Q: What does harmonic transition-state theory on rev-vdW-DF2 give for *CH<sub>3</sub>CNCH<sub>3</sub> + *O → *CH<sub>3</sub>NCCH<sub>2</sub> + *OH on Cu(111) (remark: this method missed its lab check on barriers)?
A: The log10(k<sub>f</sub>/s⁻¹) at 200 °C, per site at unit coverages is 5.9, the log10(k<sub>f</sub>/s⁻¹) at 300 °C, per site at unit coverages is 6.9, the log10(k<sub>f</sub>/s⁻¹) at 400 °C, per site at unit coverages is 7.6 and the log10 of the reverse reaction rate per site in s⁻¹ at unit coverages and 300 °C is 9.4.

Task: estimate the r2SCAN+rVV10 result for a surface Ru atom (bonded to 9 Ru, and to F of the adsorbate; level with the adsorbate-free surface's top heavy atom) beside intact adsorbed CH3F on bare (0001)-oriented ruthenium surface (adsorbate coverage of 0.99 per nm²).
Answer: smallest bonded Ru–Ru distance 2.59 Å, largest bond length d(Ru–Ru) 2.72 Å and bond length between surface Ru and adsorbate F 2.39 Å

Task: estimate the transition-state theory on rev-vdW-DF2//r2SCAN+rVV10 (no better than guessing on published processes) result for the initial uptake of tris(dimethylamino)silane after the inhibitor (dimethylamino)trimethylsilane (100 Pa; a full layer wherever it stays) on clean Cu(111) surface versus an a-SiO<sub>2</sub> surface with 4.1 OH groups per nm² (under 10 Pa of precursor) (remark: this method missed its lab check on sticking probabilities; first steps on ideal surfaces, not a film's selectivity; one patch of a glass that a learned potential made; the slab has a lower form; this approach missed its lab check on selectivity; uptake on Cu(111) may be too high; uptake on SiO2 is rough).
Answer: log10 of the uptake selectivity for Cu(111) over SiO<sub>2</sub> (ratio of rates) at 150 °C 29.2 and log10 of the uptake selectivity for Cu(111) over SiO<sub>2</sub> (ratio of rates) at 250 °C 24.1

Task: estimate the PBEsol on HSE06 geometries result for H in an interstitial position neighboring interstitial O (H<sub>i</sub>–O<sub>i</sub>) in IGZO (No. 10) (Ga and Zn ordered in rows, charge 0, spin 1/2, about C1 symmetry, nucleus: Ga with 4 O at 1.82 to 1.86 Å, 1.82 Å from the atom with the most spin) (remark: this charge is never the stable one; the isotropic part lacks core polarization).
Answer: gallium-69 contact hyperfine constant -50.3 MHz and Ga-69 dipolar hyperfine constant A<sub>dip</sub> (A∥ = A<sub>iso</sub> + 2A_dip) 2.83 MHz

Task: estimate the r2SCAN molecular dynamics result for one impact of a neutral 25 eV Ar atom on amorphous SiO2 with 4.1 Si-CH3 per nm² (incident along the normal, aimed at a point 0.1 Å from the highest Si atom, on a line that passes 1.28 Å from H 1.7 Å above the top and 1.40 Å from C 0.8 Å above the top, slab at 0 K, depths below the host's highest atom, negative above it) (remark: one trajectory, not a mean; a learned potential made the glass).
Answer: depth of the projectile at t = 1.2 fs -4.39 Å, depth of the projectile at t = 7.1 fs -3.74 Å, depth of the projectile at t = 13 fs -3.10 Å, depth of the projectile at t = 19.1 fs -2.45 Å, depth of the projectile at t = 25.5 fs -1.81 Å and depth of the projectile at t = 34.3 fs -1.12 Å

Q: What does harmonic transition-state theory on optB88-vdW//rev-vdW-DF2 give for cyclo[CH<sub>2</sub>CH<sub>2</sub>CH<sub>2</sub>CH<sub>2</sub>CH<sub>2</sub>CH<sub>2</sub>]* → cyclo[CH<sub>2</sub>CH<sub>2</sub>CH<sub>2</sub>CH<sub>2</sub>CH<sub>2</sub>CH]* + H* on Si-terminated C54-TiSi<sub>2</sub>(111) (remark: the same calculation in rev-vdW-DF2 missed its lab check on barriers)?
A: The log10 of the forward rate constant in s⁻¹ at 200 °C is -3.2, the log10 of the forward rate constant in s⁻¹ at 300 °C is -0.6, the log10 of the forward rate constant in s⁻¹ at 400 °C is 1.3, the log10 of the reverse reaction rate per site in s⁻¹ at unit coverages and 300 °C is 1.4 and the log10 of the reaction probability per gas-surface collision at 300 °C is -11.3.

Q: What does ωB97M-V//r2SCAN+rVV10 give for the reaction Al* + F* + Zn(C2H5)2(g) → Al(C2H5)* + ZnF(C2H5)(g) at a top Al atom (originally bonded to 4 F and 2 O) on amorphous AlOF (in a rebuilt form of the surface, 1.39 nm² cell) (remark: not checked against measurements; one site of one small amorphous model)?
A: The reaction energy of the ligand uptake step is 0.83 eV.

Task: estimate the rev-vdW-DF2 result for an ordered monolayer of the carboxylic acid C9H18O2 (R-COOH → RCOO* + ½ H2, R = octyl) on bare (110)-oriented tantalum surface (grafting density 5.21 molecules/nm², 2 per simulation cell) (remark: this kind of calculation missed its lab check; a carboxylate has bent over, and binds through its carbon too).
Answer: molecular layer thickness, taken as the vertical distance from the uncoated surface's top atom to the layer's top atom, H not counted 11.0 Å

Q: What does RPBE on r2SCAN geometries give for iridium in place of an zirconium atom in amorphous Ni<sub>50</sub>Zr<sub>50</sub> (site average) (remark: not checked against measurements; a learned potential made the glass; some hops differ from the host atom's; only 1 site gave a value; sites were chosen for an easy hop of the host's atom)?
A: The impurity–vacancy binding energy with a neighboring V_Zr (positive values mean attraction) is -0.19 eV.

Q: What does r2SCAN meta-GGA give for a single layer of In<sub>2</sub>S<sub>3</sub> adopting an α-In<sub>2</sub>Se<sub>3</sub>-type lattice (at -1% biaxial strain, in a form with sixfold metals and the middle anion moved towards a lower metal, on the polar form's lattice) (remark: not checked against measurements)?
A: The energy measured from that of the polar configuration is -8.83 meV per 5-atom cell.

Task: estimate the r2SCAN+rVV10 result for single Nb atom on freestanding pristine hexagonal bilayer SiO<sub>2</sub> (adsorbed state, relaxed).
Answer: QTAIM charge of Nb 0.10 e, Hirshfeld atomic spin moment, Nb 4.63 Bohr magnetons, total spin moment M<sub>tot</sub> 5 Bohr magnetons and shortest Nb–O distance d<sub>min</sub> 2.37 Å

Q: What does r2SCAN on HSE06 geometries give for Al replacing Si neighboring O in an interstitial position (Al<sub>Si</sub>–O<sub>i</sub>) in β-silicon nitride (No. 176) (charge +1, spin 1, about C1 symmetry, nucleus: N with 3 Si at 1.74 to 1.76 Å, 2.8 Å from the atom with the most spin) (remark: in a test radical the isotropic part was over 25% off the all-electron value)?
A: The isotropic part of the nitrogen-14 hyperfine tensor is 5.45 MHz and the ¹⁴N anisotropic hyperfine constant b (A∥ = a + 2b) is 3.87 MHz.